First-principles data

## hafnon (HfSiO$_4$), Ti$_{Hf}$–Y$_{Hf}$, charge -1, atom: Ti with 8 O at 1.98 to 2.37 Å, part of the defect
PBEsol ΔSCF on r2SCAN geometries results
remark: such values missed their lab check, which had only other elements
Ti 2p core-level shift with respect to Ti_Hf in the 0 charge state: -0.31 eV

## amorphous HfO2 between TiN(001) electrodes, Ti atom (bonded to 1 O at 2.01 Å and 5 N at 2.05 to 2.14 Å; bonded to the added O; in the electrode's outer plane) at interstitial O (1.9 Å into the amorphous HfO2 from the electrode's outer plane) in a stack
r2SCAN ΔSCF results
remark: atoms' shifts narrowly missed their lab check; one small model of the interface; the stack has a lower, rebuilt form; includes a wider rearrangement of the stack; atoms move off their sites
XPS binding-energy shift of Ti 2p from the same atom's defect-free value: 0.13 eV

## a-HfO$_2$ and a-SiO$_2$ between two TiN(001) electrodes (+1.7 O/nm²), Ti atom (bonded to 1 O at 2.02 Å and 4 N at 2.04 to 2.17 Å; 2.2 Å from the defect's centre; in the electrode's outer plane against the amorphous HfO2) at an N vacancy (in the electrode's outer plane against the amorphous HfO2) in a stack
r2SCAN ΔSCF results
remark: atoms' shifts narrowly missed their lab check; one small model of the interface; the stack has a lower, rebuilt form
XPS binding-energy shift of Ti 2p from the same atom's defect-free value: -0.29 eV

## ordered Hf$_{0.5}$Zr$_{0.5}$O$_2$ (Pc), La$_{Zr}$–Ti$_{Hf}$, polar orthorhombic phase, Hf and Zr in alternate (001) planes, charge -1, atom: Ti with 7 O at 1.85 to 2.42 Å, part of the defect
r2SCAN ΔSCF results
remark: such values missed their lab check, which had only other elements
Ti 2p core-level shift with respect to Ti_Hf in the 0 charge state: -0.33 eV
initial-state contribution to the Ti 2p core-level shift relative to substitutional Ti on the Hf site in charge state 0: -0.41 eV
final-state relaxation contribution to the Ti 2p BE shift (reference: Ti on the Hf sublattice at charge 0): 0.08 eV